Simulation summary

1. monoclinic HfO2 [P21/c], copper–carbon defect pair (Cu_{i}–C_{O}), charge 0, spin 1/2, on the O site with 4 Hf at a mean 2.20 Å, about C1 symmetry, nucleus: Hf with 6 O at 2.04 to 2.25 Å and 1 C at 2.33 Å, 2.33 Å from the atom with the most spin: r2SCAN on HSE06 geometries (remark: hardly checked against measurements for such a metal; the isotropic part lacks core polarization) Hf-177 isotropic HFCC 86.5 MHz, dipolar ¹⁷⁷Hf hyperfine coupling constant T (A∥ = a_iso + 2T) 13.1 MHz